1. Sc2CuAgO4 [P-6m2]: EV93 (remark: doubtful) hole mass (harmonic mean over directions) 5.732 m_e
2. ErTl$_{3}$ [#221]: GGA-PBEsol (remark: not the ground state) lattice constant a 4.697 Å, density 12.51 g/cm³, mean distance to the nearest neighbour 3.321 Å; vs experiment: a = 4.659 Å (ordered Cu3Au type)
3. Sc$_{3}$Ru$_{2}$Ga [#123], (001) biaxial strain, ε = -1%: LDA density of states within about 0.2 eV of the Fermi level 0.502 states/eV per atom
4. Ba4Ti3Se10 [I4/mmm]: SevenNet-l3i5 (machine-learned potential) volume 28 Å³/atom
5. LuNi$_{2}$Ge$_{2}$ [#139]: rVV10 density of states within about 0.4 eV of the Fermi level 0.695 states/eV per atom
6. Fr$_{4}$CuBr$_{3}$ [#65]: HSE theoretical band gap 2.5 eV
7. CdPbP$_{2}$ [#115]: LDA (remark: doubtful: it includes the strain energy of another functional's geometry) formation energy 0.1 eV/atom
8. TaNbReS$_{6}$ [#8]: r2SCAN+D3(BJ) mean distance from the Re site to its 6 nearest neighbours 2.455 Å
9. 27H-SiC [P3m1], +1% biaxial strain in the (0001) plane, other dimensions held: r²SCAN (remark: doubtful: two programs disagree under PBEsol) energy relative to the unstrained cell 3.986 meV/atom
10. Tl$_{2}$NbSCl$_{5}$ [#107]: HSE density 4.591 g/cm³, mean distance to the nearest neighbour 2.613 Å, lattice constant a 6.949 Å, lattice constant c 10.65 Å, mean distance from the Nb site to its 6 nearest neighbours 2.396 Å
11. In2ScAlO6 [C2/m]: GGA-PBEsol hole mass (harmonic mean over directions) 1.218 m_e, shear modulus (Hill average) 89.05 GPa, Young's modulus (Hill average) 229.2 GPa, Poisson's ratio (Hill average) 0.287, longitudinal speed of sound in a polycrystal 7.043 km/s
12. Mg$_{5}$BeSSe$_{5}$ [#146]: r²SCAN volume 24 Å³/atom
13. YIrAgAl$_{5}$ [#12], +1% uniaxial deformation along [010]: GGA-PBEsol volume 18 Å³/atom
14. 2H-barium nickelate, (0001) biaxial strain, ε = +2%: r²SCAN (remark: doubtful: two programs disagree under PBEsol) energy relative to the unstrained cell 6.332 meV/atom
15. Mn$_{2}$PbAl [#123]: PBEsol+SOC (remark: doubtful: the cells may differ in a second way, such as a distortion that only some of them made, so their differences needn't come from the stated change) largest spin moment on one atom 2.938 μB
16. Cr$_{8}$Os [#139]: PET-OMat-S (machine-learned potential) shear modulus (Hill average) 117.0 GPa, Young's modulus (Hill average) 297.8 GPa, elastic constant C11 397.9 GPa, elastic constant C12 133.2 GPa, elastic constant C13 122.0 GPa, elastic constant C33 409.6 GPa
17. LaMnTiGe$_{2}$ [#119]: LDA volume 18 Å³/atom
18. Ba$_{2}$FePtN [#123], under 4 GPa: LDA net magnetic moment 0.0 μB/atom
19. C$_{4}$H$_{5}$N$_{3}$O$_{2}$ [#1], under 8 GPa: HSE06+D3 (remark: doubtful) mean electron effective mass 1.96 m_e
20. SrCaMo2O8 [I-4]: vdW-DF-C09 hole mass (harmonic mean over directions) 2.314 m_e
21. Cd$_{3}$Lu$_{4}$Ga [#123]: r²SCAN reflectance at 589 nm 58.57 %, refractive index at 589 nm 2.760, extinction coefficient at 589 nm 3.537, refractive index at 193 nm 1.438, extinction coefficient at 193 nm 1.677
22. Eu$_{2}$Pt [#225]: SevenNet-l3i5 (machine-learned potential) volume 31 Å³/atom
23. IrGe$_{4}$ [#152], -4.5% equibiaxial strain in (0001), other strain components zero: HISS theoretical band gap 0.0 eV
24. BeMnTe$_{2}$ [#122]: r²SCAN hole mass (harmonic mean over directions) 0.556 m_e, largest spin moment on one atom 4.329 μB, median energy of the optical transitions 5.146 eV
25. WPtTe$_{4}$ [#10]: r2SCAN+rVV10 (remark: doubtful: it includes the strain energy of another functional's geometry) formation energy -0.1 eV/atom
26. InGaCdO4 [R3m]: GGA-PBEsol volume 13 Å³/atom
27. MoCo$_{3}$NiSi$_{7}$ [#25]: PET-OMat-S (machine-learned potential) shear modulus (Hill average) 66.66 GPa, Young's modulus (Hill average) 176.0 GPa, Poisson's ratio (Hill average) 0.320, longitudinal speed of sound in a polycrystal 6.781 km/s, transverse speed of sound in a polycrystal 3.486 km/s, elastic Debye temperature 490.3 K
28. C23H25NO4 [P-1], at 1 GPa: rVV10 (remark: doubtful: the cell isn't fully relaxed) theoretical smallest direct gap 1.808 eV
29. HfZr$_{2}$C$_{2}$ [#156]: PET-OMat-S (machine-learned potential) (remark: without LO-TO splitting) highest zone-center phonon frequency 606 cm-1
30. BaMnAlIn2 [P4/mmm]: optB86b-vdW+U volume 25 Å³/atom
31. W2Ni2AgAu [Imma], on the lattice of W2Pt2AgAu: r²SCAN mean distance to the nearest neighbour 2.665 Å, mean distance from the Ni site to its 12 nearest neighbours 2.751 Å
32. Y$_{2}$NiPdSi [#44]: r2SCAN+rVV10 (remark: doubtful: it includes the strain energy of another functional's geometry) formation energy -0.8 eV/atom